formula, system, method, remark, energy barrier for hopping into an adjacent Ta vacancy [eV]
K at an Ta site in a-Ta50C25N25, "mean across local environments, one per site", RPBE on r²SCAN geometries, not checked against measurements; a learned potential made the glass; some hops end in hardly any well; only 1 site gave a value; sites were chosen for an easy hop of the host's atom, 0.38